[LAK on r2SCAN geometries] amorphous InGaZnO4 (cooled at 3 K/ps), Ga atom (bonded to 4 O; 3.62 Å from the defect) at an O vacancy holding one H (charge +1; as H on metal; the missing O was bonded to 3 In; nearest metals In at 1.9 Å, In at 2.2 Å, In at 2.3 Å, Ga at 2.9 Å and Ga at 3.5 Å) (remark: such values missed their lab check; a learned potential made the glass; the sign means little, as η is near 1): gallium-71 quadrupolar coupling C_Q = -22.1 MHz